Within PBEsol on HSE06 geometries, a technetium atom occupying an aluminum lattice site (Tc_Al) in corundum (Al₂O₃) (charge +1, spin 3/2, about C3 symmetry, nucleus: Al with 6 O at 1.85 to 1.98 Å, 3.52 Å from the atom with the most spin, mean of 3 alike) (remark: the isotropic part lacks core polarization) is found to have a ²⁷Al isotropic hyperfine coupling constant of 3.28 MHz and a ²⁷Al dipolar hyperfine coupling b (A_∥ = a_iso + 2b) of 0.64 MHz.

A missing arsenic atom neighboring a hydrogen interstitial (V_As–Hᵢ) in AlAs (charge +2, C3v symmetry, local vibrational mode: the 3rd highest of 3, mostly of atoms other than the defect's H, in a phonon gap) was studied in RPBE at r2SCAN's lattice (remark: its lab check passed, but had no case like this), where its harmonic vibrational frequency (64-site supercell, single k-point) equals 272 1/cm.

the Pt(111)/w-Al₀.₆₇Sc₀.₃₃N(0001)/Pt(111) capacitor in short circuit (8 cation planes thick, ordered alloy with zigzag chains of the rarer cation, fcc Pt strained to fit the film, abrupt single-domain model, with Nb in place of the metal of the electrode's first plane at its top interface, at the top electrode) was studied in PBEsol with a finer k-mesh on r2SCAN+rVV10 geometries (remark: the same calculation in r2SCAN+rVV10 missed its lab check; an electrode reconstructed; includes any change in the interface's bonding), where its n-type SBH difference between polarization states (away from minus toward the electrode) equals -0.77 eV.

Within PBE0-D3(BJ)//ωB97X-D3(BJ), the reactant complex of the gas-phase protolysis W((CH3)3CN)2(N(CH3)2)2 + CH3OH → W((CH3)3CN)2(N(CH3)2)(CH3O) + HN(CH3)2 (singlet) (remark: not checked against measurements) is found to have a 298 K enthalpy referenced to the isolated reactants of -27.3 kJ mol⁻¹.